First-principles data

When Mo(NH₂)(OH)_ads + H_ads → Mo(NH₂)_ads + H₂O_ads on Mo₂N(001) (β phase, Mo/N-terminated) is calculated with harmonic transition-state theory on RPBE//rev-vdW-DF2 (remark: a much lower path may exist), the log10 of the backward rate constant in s⁻¹ (300 °C, per site at unit coverages) is 7.4.
We ran harmonic transition-state theory on RPBE//rev-vdW-DF2 on the reaction Ru(CH2CHCHCH2)(PhEt)* → Ru(cyclo[C(CHCH3)CHCHCHCHCH])(CH2CHCHCH2)* + H* on Ru(10-11) (PhEt: ethylbenzene) (remark: a bond is so stretched that an adsorbate may be little more than its pieces; the barrier may be far too high, as the path may not begin at the reactant's lowest pose) and found that its log10 of the backward rate constant in s⁻¹ (300 °C, per site at unit coverages) is 1.6.
When dissociation of adsorbed MoO₂I into MoOI* and O* on Si-terminated t-MoSi₂(112) (tetragonal) is calculated with harmonic transition-state theory on optB88-vdW//rev-vdW-DF2 (remark: the same calculation in rev-vdW-DF2 missed its lab check on barriers; only an estimate, as no saddle converged), the log10 of the backward rate constant in s⁻¹ (300 °C, per site at unit coverages) is 6.5.
We ran harmonic transition-state theory on RPBE//rev-vdW-DF2 on H₂* → 2 H* on Cp-precovered Mo(110) (2.3 Cp/nm²) (slab area 1.75 × 10⁻¹⁴ cm² per cell) and found that its log10 of the backward rate constant in s⁻¹ (300 °C, per site at unit coverages) is 4.7 and its log10 of the reaction probability per collision from the gas (300 °C, if the layer doesn't block it) is -1.0.
We ran harmonic transition-state theory on r2SCAN+rVV10//rev-vdW-DF2 on dissociation of adsorbed SiHBr into SiH* and Br* on Si-terminated t-WSi₂(112) (tetragonal) (remark: the same calculation in rev-vdW-DF2 missed its lab check on barriers) and found that its log10 of the backward rate constant in s⁻¹ (300 °C, per site at unit coverages) is 7.3.
When the reaction O2* → 2 O* on Ir(111) precovered with 1.9 acac per nm² (1.61 nm² cell, acac: acetylacetonate) is calculated with harmonic transition-state theory on optB88-vdW//rev-vdW-DF2 (remark: the same calculation in rev-vdW-DF2 missed its lab check on clean surfaces' barriers; the barrier may be too high, as the path starts above the reactants' lowest state), the log10 of the backward rate constant in s⁻¹ (300 °C, per site at unit coverages) is -7.6.
We ran harmonic transition-state theory on optB88-vdW//rev-vdW-DF2 on the elementary step SiH₄* + Cl* ⟶ SiH₃* + HCl* on Cl-precovered Rh(111) at 4.0 Cl per nm² (slab area 1.01 × 10⁻¹⁴ cm² per cell) (remark: the same calculation in rev-vdW-DF2 missed its lab check on clean surfaces' barriers; an adsorbed state may be short-lived; the saddle has no imaginary mode on a rigid slab; a lower path, on which other bonds change too, may exist; DFT didn't follow the whole path) and found that its log10 of the backward rate constant in s⁻¹ (300 °C, per site at unit coverages) is 6.3.
We ran harmonic transition-state theory on RPBE//rev-vdW-DF2 on Si₃H₈(ad) → SiH₃SiHSiH₃(ad) + H(ad) on Ni/Si-terminated NiSi(111) precovered with 2.6 × 10¹⁴ Si atoms/cm² (slab area 1.16 × 10⁻¹⁴ cm² per cell) and found that its log10 of the backward rate constant in s⁻¹ (300 °C, per site at unit coverages) is 0.8 and its log10 of the reaction probability per collision from the gas (300 °C) is -12.3.
When the reaction SiHN(CH3)2* → SiN(CH3)2* + H* on Si-terminated NbSi2(10-12) is calculated with harmonic transition-state theory on rev-vdW-DF2 (remark: this method missed its lab check on barriers), the log10 of the backward rate constant in s⁻¹ (300 °C, per site at unit coverages) is 9.0.
When the decomposition of chemisorbed or physisorbed AlHF to surface-bound AlH and F on Al/Ir-terminated IrAl(110) is calculated with harmonic transition-state theory on optB88-vdW//rev-vdW-DF2 (remark: the same calculation in rev-vdW-DF2 missed its lab check on barriers), the log10 of the backward rate constant in s⁻¹ (300 °C, per site at unit coverages) is 11.8.
When the reaction Ti(CH3C(CH3)O)* → Ti* + CH3C(CH3)O* on Si-terminated C49-TiSi2(021) (axes a < c < b) is calculated with harmonic transition-state theory on optB88-vdW//rev-vdW-DF2 (remark: the same calculation in rev-vdW-DF2 missed its lab check on barriers; the surface itself rearranges; the saddle has no imaginary mode on a rigid slab), the log10 of the backward rate constant in s⁻¹ (300 °C, per site at unit coverages) is 7.2.